Calculated properties

DFT-PBE predicts that fcc Cu has a density of states within about 0.4 eV of the Fermi level of 0.336 states/eV per atom.
When TiN (Fm-3m) is measured, the shear modulus is 192 GPa (cubic), the Young's modulus is 350 GPa, the C11 is 631 GPa (cubic), the C12 is 171 GPa (cubic) and the C44 is 163 GPa (cubic). DFT (LDA) predicts that rock-salt TiN (Fm-3m) has a density of states within about 0.4 eV of the Fermi level of 0.381 states/eV per atom, a shear modulus (Hill average) of 204.6 GPa, a Young's modulus (Hill average) of 507.4 GPa, an elastic constant C11 of 666.5 GPa, an elastic constant C12 of 154.9 GPa and an elastic constant C44 of 176.1 GPa.
DFT-PBEsol predicts that C1 Hf1 N1 Nb1 (P3m1) has a density of states within about 0.4 eV of the Fermi level of 0.195 states/eV per atom.
GFN1-xTB (tight binding) gives the S_W^× defect in Nb1 S4 W1 (Pmma) (supercell of 24 atoms) (remark: doubtful: the average over energy may be far from the value at the Fermi level itself, and can even change the other way) a density of states within about 0.4 eV of the Fermi level of 0.508 states/eV per atom.
DFT (r2SCAN) predicts that the Si_Al defect in CaF2-type PtAl2 (on 1 of 16 sublattice sites) has a density of states within about 0.4 eV of the Fermi level of 0.366 states/eV per atom.
PBE+D3 predicts that the Sn_In defect (site 6 of 6) in In6 N5 P1 (P3m1) (with 5.56% tin) has a density of states within about 0.4 eV of the Fermi level of 0.086 states/eV per atom.
DFT-PBEsol gives L12 Pd3Au (remark: doubtful) a density of states within about 0.4 eV of the Fermi level of 1.152 states/eV per atom and an energy of mixing from Au and Pd in the Fm-3m structure of -63.40 meV/atom.
r²SCAN+SOC gives Al7 Th4 Zn1 (C222_1) (middle one of the dopant pairs) a density of states within about 0.4 eV of the Fermi level of 0.730 states/eV per atom.